Calculated properties

crystal; case; functional; remark; result
bare amorphous HfO2; (cyclopentadienyl)tris(dimethylamido)hafnium adsorbed, 1.19 nm² cell; transition-state theory on rev-vdW-DF2//r2SCAN+rVV10; "this method missed its lab check on desorption; crowded by its periodic images; one patch of a glass that a learned potential made"; "activation energy for molecular desorption from the Arrhenius equation at 250 °C 2.35 eV; log10 of the rate constant for non-dissociative desorption in s⁻¹ at 150 °C -4.3; log10 of the rate constant for non-dissociative desorption in s⁻¹ at 250 °C 1.1; log10 of the rate constant for non-dissociative desorption in s⁻¹ at 350 °C 4.7; log10 of the rate constant for non-dissociative desorption in s⁻¹ at 450 °C 7.3"
bare TiN(100) surface; "dicarbonyl(cyclopentadienyl)(ethyl)ruthenium adsorbed on a full inhibitor layer of aniline (bound by aniline → C6H6N* + ½ H2; 4.5 per nm²), cell footprint 1.78 nm², gas pressure set to 10 Pa"; transition-state theory on optB88-vdW//r2SCAN+rVV10; "not checked against measurements; with estimated vibrations"; log10 θ_eq of the intact molecule at 250 °C, neglecting reactions -9.0
a-Si3N4 slab terminated by NH2 (4.3 nm⁻²) and NH (4.3 nm⁻²); "reaction [C8H17O3P]H* + Ru(EtCp)2 → [C8H17O3P]Ru(EtCp)* + EtCpH (Ru(EtCp)2 = bis(ethylcyclopentadienyl)ruthenium) at a full inhibitor layer of octylphosphonic acid (bound by OctPO3H2 + NH2* → PC8H18O3* + NH3; 4.3 per nm²), cell footprint 1.16 nm², gas pressure set to 10 Pa"; transition-state theory on r2SCAN+rVV10; "not checked against measurements; from a constrained structure, not a true saddle; its edge-sharing tetrahedra may be unusually reactive; one patch of a glass that a learned potential made; the slab has a lower form; with estimated vibrations"; "activation energy for reaction out of the adsorbed state from the Arrhenius equation at 250 °C 7.49 eV; log10 of the prefactor of the reaction from the adsorbed state in s⁻¹ at 250 °C 12.9; decadic logarithm of the rate coefficient in s⁻¹ for reaction out of the adsorbed state at 250 °C -59.2; log10 of the reactive uptake coefficient at 250 °C -72.6"
SiO2(101) (α-cristobalite, NH2 coverage 4.9 nm⁻²); Mo(CO)6 adsorbed, in-plane cell area 1.63 nm²; r2SCAN+rVV10; "not checked against measurements; the slab has a lower form; the surface is metastable, as it has a lower form"; E_ads of the molecule (negative = bound) -0.52 eV
bare (110) face of tungsten; "reaction Hf(MeCp)2Me2 → Hf(MeCp)Me2* + MeCp* (Hf(MeCp)2Me2 = dimethylbis(methylcyclopentadienyl)hafnium) at a full inhibitor layer of acetylacetone (enol) (bound by Hacac → C5H7O2* + ½ H2; 2.7 per nm²), cell footprint 1.48 nm², gas pressure set to 10 Pa"; transition-state theory on optB88-vdW//r2SCAN+rVV10; "not checked against measurements; from a constrained structure, not a true saddle; the final products' energy is unknown; the inhibitors move aside, over an unknown barrier; with estimated vibrations"; "log₁₀ of the net reaction rate per surface site (s⁻¹) at 150 °C, side reactions ignored -81.2; log₁₀ of the net reaction rate per surface site (s⁻¹) at 250 °C, side reactions ignored -66.3; log₁₀ of the net reaction rate per surface site (s⁻¹) at 350 °C, side reactions ignored -56.1"
Si0.5Ge0.5(100)-2×1 surface with one chlorine atom bonded to each end of every dimer; GeCl4 adsorbed, in-plane cell area 1.22 nm²; transition-state theory on optB88-vdW//r2SCAN+rVV10; "not checked against measurements; one random arrangement of the alloy"; "log10 of the rate constant for non-dissociative desorption in s⁻¹ at 150 °C 12.2; log10 of the rate constant for non-dissociative desorption in s⁻¹ at 250 °C 12.9"
bare (0001) face of ruthenium; "reaction C4H10N* + H2 → BuNH2 + H* at a full inhibitor layer of butylamine (bound by BuNH2 → C4H10N* + ½ H2; 2.5 per nm²), cell footprint 1.57 nm², gas pressure set to 10 Pa"; transition-state theory on optB88-vdW//r2SCAN+rVV10; r2SCAN+rVV10 missed its lab check on layers' densities and losses; "Arrhenius activation energy of the gaseous product's desorption step, 250 °C 1.36 eV; common logarithm of k_des in s⁻¹ for the volatile product at 250 °C 5.1"
Mo(110), with half a layer of O in threefold hollows (2×1); "reaction Ru(EtCp)2 → C14H17Ru* + H* (by C-H scission, on the surface's metal atoms; Ru(EtCp)2 = bis(ethylcyclopentadienyl)ruthenium) at a full inhibitor layer of aniline (bound by aniline → C6H6N* + ½ H2; 3.9 per nm²), less one molecule per cell,, 1.82 nm² cell, gas at 10 Pa"; transition-state theory on r2SCAN+rVV10; "not checked against measurements; assumes that the H is carried off; with estimated vibrations"; "log₁₀ of the net reaction rate per surface site (s⁻¹) at 150 °C, side reactions ignored -8.7; log₁₀ of the net reaction rate per surface site (s⁻¹) at 250 °C, side reactions ignored -7.2; log₁₀ of the net reaction rate per surface site (s⁻¹) at 350 °C, side reactions ignored -6.2"
bare Cu(111); "reaction [C4H2S]H* + RuO4 → [C4H2S]ORuO2(OH)* at a full inhibitor layer of thiophene (bound by thiophene → C4H3S* + ½ H2; 4.7 per nm²), 1.48 nm² cell"; r2SCAN+rVV10; -; "Bader partial charge on the reacting C atom in the transition-state structure -0.03 e; Bader partial charge on the reacting H atom in the transition-state structure 0.18 e"
hydroxylated hexagonal La2O3(0001), with 10.0 OH per nm²; "bis(ethylcyclopentadienyl)ruthenium adsorbed on a full inhibitor layer of aniline (bound by aniline + OH* → C6H6N* + H2O; 3.3 per nm²), 1.20 nm² cell"; HSE06-D3(BJ)//r2SCAN+rVV10; "not checked against measurements; the slab has a lower form; the surface has many forms, and lower ones may exist"; E_ads of the molecule (negative = bound) -0.86 eV
OH/H-terminated Si(100)-(2×1) (one of each per dimer, all OH on the same side of the dimer row); "reaction Si-H* + Ru(tmm)(CO)3 → Si-Ru(CO)3(tmm·H)* (Ru(tmm)(CO)3 = tricarbonyl(trimethylenemethane)ruthenium) at a full inhibitor layer of (dimethylamino)trimethylsilane (bound by SiMe3(NMe2) + H* → SiC3H9* + C2H7N; 3.4 per nm²), less one molecule per cell,, in-plane cell area 1.18 nm²"; rev-vdW-DF2//r2SCAN+rVV10; "not checked against measurements; its electronic state is in doubt"; "E_TS relative to the separated reactants 2.27 eV; activation energy from the adsorbed state 2.97 eV; shift of the transition-state energy by the inhibitor, inhibited less uninhibited surface, each at its best site 1.16 eV"
GaN(0001) with 3/4 ML OH and 1/4 ML H2O on the top-layer Ga atoms; reaction O-H* + Ru(tmm)(CO)3 → O-Ru(CO)3(tmm·H)* (Ru(tmm)(CO)3 = tricarbonyl(trimethylenemethane)ruthenium), in-plane cell area 1.05 nm²; HSE06-D3(BJ)//r2SCAN+rVV10; "not checked against measurements; includes a surface proton's move; other bonds change too; the polar slab has an unscreened field; the slab has a lower form"; energy of the adsorbed products relative to the separated reactants, with surface annealing 0.08 eV
Al2O3 (amorphous, 7.2 surface F per nm²); "reaction Ru(tmm)(CO)3 → Ru(tmm)(CO)2* + CO (Ru(tmm)(CO)3 = tricarbonyl(trimethylenemethane)ruthenium) at a full inhibitor layer of aniline (bound by aniline → aniline*; 0.9 per nm²), cell footprint 1.11 nm², gas pressure set to 10 Pa"; transition-state theory on rev-vdW-DF2//r2SCAN+rVV10; "not checked against measurements; an unconfirmed saddle; one patch of a glass that a learned potential made; the slab has a lower form; with estimated vibrations"; "activation energy for reaction out of the adsorbed state from the Arrhenius equation at 250 °C 1.77 eV; decadic logarithm of the rate coefficient in s⁻¹ for reaction out of the adsorbed state at 250 °C -4.3; common logarithm of the rate coefficient for the reverse process (per second) at 250 °C 10.4; log10 of the reactive uptake coefficient at 250 °C -17.6"
amorphous WO3 with 4.1 OH per nm² (a model of tungsten's native oxide), carrying the product of O-H* + Mo(NtBu)2(NMe2)2 → O-Mo(NtBu)2(NMe2)* + HNMe2; reaction Mo(NtBu)2(NMe2)* + H2 → MoH(NtBu)2* + HNMe2, in-plane cell area 1.46 nm²; r2SCAN+rVV10; "one patch of a glass that a learned potential made; the precursor's own reaction is doubtful"; "H–N separation at the saddle point for the bond that forms 1.49 Å; Mo–H separation at the saddle point for the bond that forms 1.88 Å; transition-state distance of the cleaved H-H bond 0.96 Å; Mo–N separation at the saddle point for the bond that breaks 2.09 Å; minimum possible magnitude of the transition state's imaginary frequency 1176 cm-1; zero-point energy difference between the transition state and the separated reactants 0.12 eV"